B on Si's site next to Si on Hf's site in HfSiO4 [I41/amd] (charge -1) was studied in r²SCAN, where its mean Bader charge per atom for 2 O atoms lying 1.1 Å from the defect center equals -1.53 e, its Bader atomic charge at a single Si site (distance to defect centre: 1.2 Å) equals 3.19 e, its mean Bader charge per atom for 2 O atoms lying 2.3 Å from the defect center equals -1.59 e, its mean Bader charge per atom for 2 O atoms lying 2.4 Å from the defect center equals -1.44 e, its Bader atomic charge at a single O site (distance to defect centre: 2.8 Å) equals -1.55 e and its mean Bader charge per atom for 2 Si atoms lying 3.1 Å from the defect center equals 3.18 e.